Computed values

compound  symmetry  theory  bulk modulus [GPa]
Sc5Ga  Cmmm  r²SCAN  63
LaCu₂  P6/mmm  r²SCAN  72
CaInSn  P6₃/mmc  r²SCAN  42
C6H4CuN6O2  P21/m  r2SCAN+rVV10  25
CaLa₃Ag₄  P4/mmm  r²SCAN  52
SrScGa₄  P6/mmm  r²SCAN  63
Sc₂Rh₅BeB₂  P4/mbm  r²SCAN  209
MgAu₂  I4/mmm  r²SCAN  108